Computed values

r2SCAN+rVV10 shifted to the HSE06 gap predicts that C7H14NNaO9P2 [P-1] has a refractive index at 589 nm (at 40° from a) of 1.57, a refractive index at 589 nm (at 47° from b) of 1.70 and a refractive index at 589 nm (at 6° from c) of 1.73.
r2SCAN+U predicts that Au2CuMnO6 [C2/c] has an electrons per atom (filled shells, O 2p) of 5.0 and a band centre from the valence band top (filled shells, O 2p) of -3.92 eV.
r²SCAN predicts that AsBiSc4Te2 [P2/m] has a bulk modulus of 70 GPa.
r²SCAN gives SnTc(PO4)2 [C2/m] an electron mass (along c) of 3.2 m_e, an electron mass (along b) of 5.2 m_e and an electron mass (along a) of 12 m_e.
r2SCAN+rVV10 shifted to the HSE06 gap predicts that Ba5P2OSe [Cmc21] has a calculated onset above band gap of 0.05 eV, an onset of direct absorption at 10 per μm of 2.33 eV, a direct absorption at 589 nm of 4.1 per μm and an efficiency of an ideal solar cell 0.5 μm thick by direct absorption of 30.6 %.
r²SCAN gives BaLiTl4 [Cmcm] an absorption of a small sphere in water (400 to 700 nm) of 18 μm²/μm³ and an absorption of a small sphere in water (700 to 1350 nm) of 3.5 μm²/μm³.
r²SCAN predicts that IrSi2V2 [P4/mbm] has an electrons per atom (filled shells, V 3d) of 4.0, a band centre from the Fermi level (filled shells, V 3d) of -2.00 eV, an electrons per atom (filled shells, Ir 5d) of 8.1, a band centre from the Fermi level (filled shells, Ir 5d) of -3.83 eV, an electrons per atom (filled shells, Si 3p) of 3.0 and a band centre from the Fermi level (filled shells, Si 3p) of -4.57 eV.
r2SCAN+rVV10 shifted to the HSE06 gap predicts that C8H12I2 [C2/c] has a refractive index at 589 nm (at 43° from c) of 1.82, a refractive index at 589 nm (at 38° from a) of 1.90 and a refractive index at 589 nm (along b) of 1.96.
r²SCAN predicts that FeMn2 [Cmcm] has a mean Bader basin volume (Mn) of 12.8 Å³ and a mean Bader basin volume (Fe) of 13.2 Å³.
r²SCAN predicts that LaPdPtSr [Amm2] has an elastic constant (C44) of 19.6 GPa, an elastic constant (C55) of 31.8 GPa and an elastic constant (C66) of 28.3 GPa.
r²SCAN gives CrGa2InS6 [C2/c] a net moment of 0.00 μB/atom.
r²SCAN predicts that Rb2Pd4U6S17 [P4/mnc] has a magnetisation of 0.20 T.
r²SCAN gives recoil-free γ-ray resonance absorption by antimony-121 in In3Sb3Ti10 [P-62m] an isomer shift against InSb (Sb) of 2.15 mm/s, a quadrupole coupling (Sb) of 4.75 mm/s, a field gradient Vzz (Sb) of -10.8 ×10²¹ V/m² and a field gradient's asymmetry (Sb) of 0.86.
r²SCAN gives Ba11C2N10 [P4_2/mnm] a mean Bader charge (Ba) of 1.31 e, a mean Bader charge (C) of 1.58 e and a mean Bader charge (N) of -1.76 e.
HSE06 gives Np2Rb3S6V [C2/m] a calculated least direct gap of 1.22 eV.
r2SCAN+U predicts that Pb3Fe2F12 [P-1] has a shear modulus of 24.1 GPa, a Young's modulus of 60.5 GPa, a Poisson ratio of 0.26, a density of 6.66 g/cm³, a hydrostatic bulk modulus of 40.5 GPa and a universal anisotropy index of 0.91.